Relaxed structures from a DFT study of the aqueous cleavage of the Si-C bond of Si(OSiH3)2(OH)-CH3 (a cluster model of a low-k organosilicate) by OH⁻ with N(CH3)4⁺; 3 further explicit waters, its parts already together

They can include metastable forms and fragments. Learned potentials proposed many of the starting structures.

The reactants' complex (5 C, 29 H, 1 N, 7 O and 3 Si atoms, singlet), relaxed in B3LYP-D4 in a continuum of water:
45
pbc="F F F"
O -1.252 -1.354 0.545
Si -1.285 -0.159 1.599
O -1.602 1.301 0.877
Si -2.455 2.183 -0.201
O 0.219 0.048 2.275
Si 1.082 1.012 3.279
C -2.515 -0.391 2.97
O 0.855 -2.837 0.029
C 2.89 1.501 -2.481
N 1.991 1.06 -1.367
C 0.864 0.243 -1.925
C 1.437 2.264 -0.666
C 2.769 0.23 -0.391
O -2.272 -1.397 -1.88
O -2.619 -3.58 1.088
O -0.244 -3.238 -2.533
H -0.986 -2.601 -2.422
H -3.91 2.101 0.088
H -2.219 1.703 -1.586
H -2.019 3.597 -0.102
H 0.626 0.847 4.683
H 2.51 0.628 3.183
H 0.936 2.439 2.895
H -2.495 0.457 3.674
H -3.538 -0.472 2.564
H -2.302 -1.312 3.536
H 0.774 -3.617 0.597
H 2.301 2.098 -3.187
H 3.702 2.103 -2.056
H 3.293 0.61 -2.977
H 0.29 0.869 -2.618
H 1.288 -0.621 -2.449
H 0.231 -0.092 -1.098
H 2.272 2.839 -0.249
H 0.882 2.866 -1.395
H 0.768 1.924 0.13
H 3.166 -0.645 -0.917
H 3.586 0.841 0.012
H 2.093 -0.084 0.411
H -1.902 -1.311 -0.948
H -2.114 -0.536 -2.295
H -3.259 -3.356 1.779
H -2.126 -2.728 0.914
H 0.075 -2.251 0.28
H 0.218 -3.184 -1.666

The products' complex (5 C, 29 H, 1 N, 7 O and 3 Si atoms, singlet), relaxed in B3LYP-D4 in a continuum of water:
45
pbc="F F F"
O -0.705 -1.871 -2.535
Si -0.622 -1.043 -1.111
O 0.28 0.318 -1.37
Si 0.652 1.476 -2.466
O -2.158 -0.471 -0.891
Si -3.593 -0.767 -0.161
C 3.268 -1.34 -2.024
O 0.914 -4.258 -0.16
C -0.927 3.249 3.104
N -0.693 2.256 2.006
C 0.717 2.377 1.511
C -0.922 0.87 2.53
C -1.641 2.528 0.877
O 2.05 -1.038 1.463
O -0.076 -1.87 0.122
O 0.964 -4.015 -2.857
H -0.063 -2.608 -2.684
H 1.863 2.19 -1.998
H -0.464 2.449 -2.589
H 0.916 0.883 -3.8
H -4.377 0.491 -0.145
H -4.354 -1.802 -0.907
H -3.394 -1.235 1.234
H 3.444 -0.38 -1.518
H 2.72 -1.164 -2.96
H 4.231 -1.824 -2.244
H 0.256 -4.896 0.153
H -0.224 3.038 3.918
H -0.759 4.256 2.704
H -1.961 3.144 3.453
H 1.398 2.178 2.347
H 0.867 1.641 0.715
H 0.864 3.394 1.13
H -1.963 0.793 2.866
H -0.724 0.153 1.727
H -0.235 0.698 3.367
H -2.666 2.442 1.255
H -1.464 1.79 0.088
H -1.454 3.542 0.503
H 2.751 -0.959 0.801
H 1.244 -1.324 0.937
H 2.668 -1.989 -1.371
H 0.492 -3.345 -0.026
H 1.862 -3.753 -3.11
H 1.016 -4.204 -1.882

An intermediate (5 C, 29 H, 1 N, 7 O and 3 Si atoms, singlet), relaxed in B3LYP-D4 in a continuum of water:
45
pbc="F F F"
O -1.336 -0.095 -1.017
Si 0.156 0.574 -1.501
O -0.262 2.043 -0.491
Si 0.755 2.937 0.419
O 1.522 0.357 -0.519
Si 2.923 -0.467 -0.716
C 0.34 1.619 -3.051
O 0.487 -0.944 -2.404
C -0.422 -2.103 4.044
N -0.062 -1.322 2.817
C 1.306 -0.731 2.982
C -1.058 -0.219 2.616
C -0.074 -2.231 1.625
O -3.008 -0.758 -3.154
O -2.57 3.226 -1.281
O -0.739 -1.334 -4.745
H -1.807 0.487 -0.403
H 2.01 3.299 -0.294
H 0.055 4.21 0.753
H 1.126 2.296 1.706
H 2.741 -1.934 -0.574
H 3.555 -0.187 -2.03
H 3.848 -0.017 0.355
H -0.654 1.976 -3.37
H 0.79 1.077 -3.895
H 0.945 2.515 -2.845
H 0.291 -1.745 -1.898
H -1.427 -2.522 3.907
H 0.313 -2.907 4.173
H -0.404 -1.426 4.905
H 2.024 -1.548 3.114
H 1.299 -0.078 3.862
H 1.541 -0.153 2.083
H -2.05 -0.665 2.481
H -0.771 0.35 1.726
H -1.044 0.426 3.502
H 0.663 -3.026 1.787
H -1.08 -2.653 1.52
H 0.184 -1.643 0.739
H -2.47 -0.525 -2.363
H -2.325 -0.96 -3.829
H -2.867 3.764 -0.533
H -1.723 2.81 -0.972
H -0.231 -1.168 -3.899
H -0.488 -0.606 -5.333
